| Crystal | Symmetry | Case | Functional | ¹¹⁵In nuclear quadrupole coupling constant [MHz] | net unpaired spin inside the atomic Voronoi polyhedron [electrons] |
|---|---|---|---|---|---|
| bixbyite In2O3 | Ia-3 | Cr on In's site, charge +2, spin 1/2, on the In site with 6 O at a mean 2.19 Å, about C2 symmetry, nucleus: In with 6 O at 2.10 to 2.47 Å, 3.46 Å from the atom with the most spin, mean of 2 alike | DD-PBE0 on HSE06 geometries | -107 | 0.002 |